Calculated properties

When the Co-Al compound Co7Al (space group Fm-3m) (+1.6% biaxial strain in the (001) plane, other dimensions held) is calculated with r²SCAN, the D(E) averaged from about 0.2 eV below to about 0.2 eV above E_F is 0.689 states/eV per atom, the spin polarization P close to the Fermi level is -63.12 %, the maximum atom-resolved spin moment is 1.895 μ_B and the mean in-plane normal stress in the tension-positive convention is 5.843 GPa.
When Hf4Mo (space group R-3m) is calculated with optPBE-vdW, the D(E) averaged from about 0.2 eV below to about 0.2 eV above E_F is 0.890 states/eV per atom.
When PSe5Zr4 (space group C2/m) (+1.6% biaxial strain in the (001) plane) is calculated with PBEsol, the D(E) averaged from about 0.2 eV below to about 0.2 eV above E_F is 0.349 states/eV per atom, the total energy per atom referenced to zero strain is 5.509 meV atom⁻¹ and the mean in-plane normal stress in the tension-positive convention is 2.431 GPa.
When the Rh-Al compound Rh5Al3 (space group Cmmm) (-1% biaxial strain in the (010) plane) is calculated with r2SCAN+SOC, the D(E) averaged from about 0.2 eV below to about 0.2 eV above E_F is 0.537 states/eV per atom.
When the La-Li-Ga compound LaLiGa (space group P63/mmc) is calculated with PBEsol, the D(E) averaged from about 0.2 eV below to about 0.2 eV above E_F is 0.838 states/eV per atom.
We ran HSE06 on BeCaFeO6Sr (space group F-43m) and found that its D(E) averaged from about 0.2 eV below to about 0.2 eV above E_F is 0.242 states/eV per atom, its spin polarization P close to the Fermi level is -100 % and its maximum atom-resolved spin moment is 2.543 μ_B.
We ran TPSS on the platinum palladium silicide PtPdSi (space group Amm2) (-1.5% uniaxial strain along [100]) and found that its D(E) averaged from about 0.2 eV below to about 0.2 eV above E_F is 0.207 states/eV per atom.
When the lanthanum tin selenide La4SnSe3 (space group I4/mmm) (-2.25% uniaxial strain along [110]) is calculated with rSCAN, the D(E) averaged from about 0.2 eV below to about 0.2 eV above E_F is 0.430 states/eV per atom.
When the Hf-Ti-Mo-Co compound HfTiMoCo (space group P4mm) is calculated with TASK, the D(E) averaged from about 0.2 eV below to about 0.2 eV above E_F is 0.735 states/eV per atom, the ⟨v_F⟩ is 3.996 10⁵ m/s and the spin polarization P close to the Fermi level is 0.16 %.
We ran HSE06 on the Ta-Mo-Pt compound TaMoPt8 (space group Cmmm) (remark: doubtful: the average over energy may be far from the value at the Fermi level itself, and can even change the other way) and found that its D(E) averaged from about 0.2 eV below to about 0.2 eV above E_F is 0.654 states/eV per atom.
We ran SOGGA on the Fe-Co compound FeCo8 (space group I4/mmm) and found that its D(E) averaged from about 0.2 eV below to about 0.2 eV above E_F is 1.040 states/eV per atom, its spin polarization P close to the Fermi level is -68.76 % and its maximum atom-resolved spin moment is 2.541 μ_B.
When Ag2Cu5 (space group I4/mmm) (started as I4/mmm) is calculated with r2SCAN+D4, the D(E) averaged from about 0.2 eV below to about 0.2 eV above E_F is 0.281 states/eV per atom.